When a Co dopant on a Ga site in wurtzite GaP (1 of 18 replaced) is calculated with HSE06 (remark: doubtful: it includes the strain energy of another functional's geometry), the substitutional energy is 1.42 eV.

When triclinic Ba6FeCoC8 (space group P-1, triclinic) is calculated with WC, the mean density of states in a window of roughly ±0.4 eV centred on EF is 0.474 states/eV per atom, the spin polarization near EF is -27.16 % and the highest spin moment of any atom is 1.599 Bohr magnetons.

When the (100) surface plane of monoclinic MnFe2Pt8 (space group C2/m, monoclinic) (film thickness 13.3 Å) is calculated with PBEsol, the mean density of states in a window of roughly ±0.2 eV centred on EF is 1.032 states/eV per atom, the spin polarization near EF is -9.70 % and the highest spin moment of any atom is 3.650 Bohr magnetons.

When ZnGeSbAs (space group I212121) is calculated with LDA, the bulk modulus B0 is 66 GPa.

When a neutral Si-on-Rh antisite (5-fold site) in MgRh6Si4 (space group P-6m2) (33-atom cell) is calculated with HISS, the mean density of states in a window of roughly ±0.4 eV centred on EF is 0.237 states/eV per atom.

When a sheet of In7GaSe8 (space group Cm) (2 layers) is calculated with HSE12s+SOC (remark: doubtful), the ionization potential (IP) is 6.04 eV.

When the (110) surface of fergusonite LaNbO4 (space group C2/c) (4.9 Å film) is calculated with HSE06, the electron affinity (EA) is 2.07 eV.

We ran PBEsol on the (110) surface plane of tetragonal Rh3NiGa2 (space group P4/mmm, tetragonal) (film thickness 6.3 Å) and found that its mean density of states in a window of roughly ±0.2 eV centred on EF is 0.887 states/eV per atom, its spin polarization near EF is -22.97 % and its highest spin moment of any atom is 0.937 Bohr magnetons.

When a neutral Ge-on-Rh antisite defect (site 2 of 3) in tetragonal Sr2MgRh4Ge3 (space group P-4m2, tetragonal) (30-atom cell, μi = μi(pure element)) is calculated with PBEsol, the formation energy E_f is 1.68 eV.

When a film with its surfaces parallel to the (001) planes of CaMgS2 (slab thickness of about 8 Å, indexed in the ordered cell, Mg atoms nearest the surface replaced with Cd) is calculated with HSE06, the calculated VBM–CBM gap is 3.37 eV.

We ran PET-MAD-S 1.6 (machine-learned potential) on the (10-10) surface of wurtzite BP (space group P63mc) (8.3 Å film) and found that its γ_surf is 1.69 J m-2.

When a neutral Ni vacancy defect in orthorhombic MgNi2O4 (space group Cmcm, orthorhombic) (42-atom supercell) is calculated with PBEsol+DMFT, the highest long-lived on-site d-electron moment in the paramagnetic (PM) phase is 1.464 Bohr magnetons and the largest instantaneous d-shell moment m_inst is 1.674 Bohr magnetons.

When the (110) surface plane of orthorhombic Rb2PdCl3I (space group Amm2, orthorhombic) (film thickness 8.2 Å) is calculated with WC, the calculated lowest direct bandgap is 1.297 eV.

We ran vdW-DF2 on AlB2-type ZrB2 and found that its mean density of states in a window of roughly ±0.4 eV centred on EF is 0.106 states/eV per atom.

We ran PBEsol on trigonal SnGe2Se2Te (space group P3m1, trigonal) and found that its C13 is 30.23 GPa, its C33 is 55.54 GPa, its C44 is 34.44 GPa and its isotropic Poisson ratio (VRH) is 0.242.

We ran PBEsol on trigonal Hg2Zn2S3Te (space group P3m1, trigonal) and found that its formation energy is -0.37 eV atom⁻¹.

We ran PBEsol on monoclinic Ca2CuF8 (space group C2/m, monoclinic) and found that its Debye temperature from elastic constants is 334.2 K.

We ran r2SCAN on orthorhombic MnBiSe2Br (space group Pnma, orthorhombic) (remark: not the ground state) and found that its V/N is 26.3 Å3/atom.

We ran PBEsol on a neutral Pt vacancy defect (next to 2 S and 4 Se) in a sheet of ordered PtS0.5Se1.5 (24-atom cell, μi = μi(pure element)) and found that its formation energy E_f is 3.53 eV.

We ran PET-OMat-S (machine-learned potential) on the (11-20) surface plane of rhombohedral SrAuAg2 (space group R3m, rhombohedral) (film thickness 4.7 Å) and found that its γ_surf is 0.63 J m-2.

When Ag substituting for Lu in M-type LuTaO4 (space group C2/c) (12.5% Ag) is calculated with HSE06, the calculated maximum gap around the Fermi energy is 3.855 eV and the calculated HOMO-LUMO gap is 1.535 eV.

When trigonal NiAgCu4 (space group P-3m1, trigonal) is calculated with PBEsol+DMFT, the highest long-lived on-site d-electron moment in the paramagnetic (PM) phase is 0.251 Bohr magnetons, the largest instantaneous d-shell moment m_inst is 1.010 Bohr magnetons and the quasiparticle mass enhancement is 1.608.

When a sheet of Li2H6PtO6 (space group P-3) (1 layer) is calculated with HSEsol, the ionization potential (IP) is 5.91 eV.

When a Sc dopant on a Ta site in tetragonal HfTiTa2Ge2 (space group I4mm, tetragonal) (1 of 10 replaced) is calculated with PBEsol, the mean density of states in a window of roughly ±0.4 eV centred on EF is 0.587 states/eV per atom.

When the (001) surface plane of monoclinic K2OsBr6 (space group C2/m, monoclinic) (film thickness 17.8 Å) is calculated with r2SCAN, the electron affinity (EA) is 5.02 eV.

When monoclinic PdNb2S6 (space group C2/m, monoclinic) is calculated with mBEEF, the mean density of states in a window of roughly ±0.4 eV centred on EF is 0.117 states/eV per atom.

We ran r2SCAN+rVV10 on a two-dimensional structure of orthorhombic TaMoS2Se2 (space group Pmc2_1, orthorhombic) (2-layer) (remark: doubtful) and found that its WF is 5.91 eV.

We ran HSE06 on Y2PdIn8 (space group P4/mmm) and found that its mean density of states in a window of roughly ±0.4 eV centred on EF is 0.311 states/eV per atom.

We ran HISS on a two-dimensional structure of LiCN4H2O and found that its electron affinity (EA) is 0.66 eV.

When trigonal NiCu3Al6 (space group P3m1, trigonal) is calculated with r2SCAN, the V/N is 14.2 Å3/atom.

When the (100) surface plane of tetragonal Fe2NiGa (space group I4/mmm, tetragonal) (film thickness 6.9 Å) is calculated with LDA, the net magnetic moment μ is 1.27 μB per atom.

When neutral Cu in an interstitial position in monoclinic Ga6As5Sb (space group Pm, monoclinic) (48-atom cell, μi = μi(pure element)) is calculated with rev-vdW-DF2 (remark: doubtful: it includes the strain energy of another functional's geometry), the formation energy E_f is 1.62 eV.